We ran r2SCAN on orthorhombic PdCu₁₄Ge in #38 and found that its number of electrons in occupied 4d states per Pd atom is 9.4, its normalized first moment of the occupied Pd 4d projected density of states about E_F is -3.73 eV, its number of electrons in occupied 3d states per Cu atom is 9.8, its normalized first moment of the occupied Cu 3d projected density of states about E_F is -3.02 eV, its number of electrons in occupied 4s states per Ge atom is 1.5 and its normalized first moment of the occupied Ge 4s projected density of states about E_F is -9.43 eV. When tetragonal La₂AsSe in #141 is calculated with r2SCAN+rVV10, the number of electrons in occupied 5d states per La atom is 2.0, the number of electrons in occupied 4f states per La atom is 0.2, the normalized first moment of the occupied La 4f projected density of states about E_F is -2.34 eV, the number of electrons in occupied 4s states per As atom is 1.5, the normalized first moment of the occupied As 4s projected density of states about E_F is -10.58 eV and the number of electrons in occupied 4p states per As atom is 3.8. We ran r2SCAN on trigonal Zr₈Ga₂C₃N₃ in #164 and found that its number of electrons in occupied 4d states per Zr atom is 2.7, its normalized first moment of the occupied Zr 4d projected density of states about E_F is -3.21 eV, its number of electrons in occupied 4s states per Ga atom is 1.2, its normalized first moment of the occupied Ga 4s projected density of states about E_F is -5.96 eV, its number of electrons in occupied 4p states per Ga atom is 2.2 and its normalized first moment of the occupied Ga 4p projected density of states about E_F is -2.12 eV. We ran r2SCAN+rVV10 on orthorhombic BaPdSe₂ in #63 and found that its number of electrons in occupied 5p states per Ba atom is 6.0, its DOS-weighted average of E − E_VBM over occupied Ba 5p states is -12.96 eV, its number of electrons in occupied 4d states per Pd atom is 9.0, its DOS-weighted average of E − E_VBM over occupied Pd 4d states is -2.59 eV, its number of electrons in occupied 4p states per Se atom is 4.9 and its DOS-weighted average of E − E_VBM over occupied Se 4p states is -2.59 eV. We ran r2SCAN on orthorhombic LaRh₂P in #63 and found that its number of electrons in occupied 3p states per P atom is 3.4 and its normalized first moment of the occupied P 3p projected density of states about E_F is -5.11 eV. When monoclinic CaIrGaSn in #12 is calculated with r2SCAN, the number of electrons in occupied 5d states per Ir atom is 8.3, the normalized first moment of the occupied Ir 5d projected density of states about E_F is -2.65 eV, the number of electrons in occupied 4s states per Ga atom is 1.3, the normalized first moment of the occupied Ga 4s projected density of states about E_F is -6.55 eV, the number of electrons in occupied 4p states per Ga atom is 2.4 and the normalized first moment of the occupied Ga 4p projected density of states about E_F is -3.00 eV. When Sc2NiIrGa4 in Amm2 is calculated with r2SCAN, the number of electrons in occupied 3d states per Sc atom is 1.8, the normalized first moment of the occupied Sc 3d projected density of states about E_F is -2.10 eV, the number of electrons in occupied 3d states per Ni atom is 8.9, the normalized first moment of the occupied Ni 3d projected density of states about E_F is -1.96 eV, the number of electrons in occupied 5d states per Ir atom is 8.1 and the normalized first moment of the occupied Ir 5d projected density of states about E_F is -2.94 eV. We ran r2SCAN on cubic PrNi₄Cd in #216 and found that its number of electrons in occupied 5d states per Pr atom is 3.0, its normalized first moment of the occupied Pr 5d projected density of states about E_F is -2.64 eV, its number of electrons in occupied 3d states per Ni atom is 8.9, its normalized first moment of the occupied Ni 3d projected density of states about E_F is -1.62 eV, its number of electrons in occupied 4d states per Cd atom is 9.9 and its normalized first moment of the occupied Cd 4d projected density of states about E_F is -9.10 eV. When triclinic C₂₂H₁₄N₂ in #2 is calculated with r2SCAN+rVV10, the number of electrons in occupied 2p states per C atom is 2.8, the DOS-weighted average of E − E_VBM over occupied C 2p states is -4.55 eV, the number of electrons in occupied 1s states per H atom is 0.7, the DOS-weighted average of E − E_VBM over occupied H 1s states is -6.11 eV, the number of electrons in occupied 2p states per N atom is 3.6 and the DOS-weighted average of E − E_VBM over occupied N 2p states is -3.53 eV. When orthorhombic BaPdGe₂ in #59 is calculated with r2SCAN, the number of electrons in occupied 5p states per Ba atom is 6.0, the normalized first moment of the occupied Ba 5p projected density of states about E_F is -13.72 eV, the number of electrons in occupied 4d states per Pd atom is 9.3, the normalized first moment of the occupied Pd 4d projected density of states about E_F is -3.48 eV, the number of electrons in occupied 4s states per Ge atom is 1.6 and the normalized first moment of the occupied Ge 4s projected density of states about E_F is -8.24 eV. When orthorhombic Sr₁₂Au₅In in #71 is calculated with r2SCAN, the number of electrons in occupied 5d states per Au atom is 9.9, the normalized first moment of the occupied Au 5d projected density of states about E_F is -4.66 eV, the number of electrons in occupied 5s states per In atom is 1.7, the normalized first moment of the occupied In 5s projected density of states about E_F is -4.83 eV, the number of electrons in occupied 5p states per In atom is 3.7 and the normalized first moment of the occupied In 5p projected density of states about E_F is -0.81 eV. We ran r2SCAN+U on Ba2GdNpO6 in Fm-3m and found that its number of electrons in occupied 6d states per Np atom is 1.6, its DOS-weighted average of E − E_VBM over occupied Np 6d states is -4.30 eV, its number of electrons in occupied 5f states per Np atom is 3.6, its DOS-weighted average of E − E_VBM over occupied Np 5f states is -1.93 eV, its number of electrons in occupied 2p states per O atom is 4.9 and its DOS-weighted average of E − E_VBM over occupied O 2p states is -3.26 eV.